According to r²SCAN, tetragonal zirconia has an ε_elec from r2SCAN of 5.07. When it is measured, the electronic permittivity is 4.9 (tetragonal, average over directions).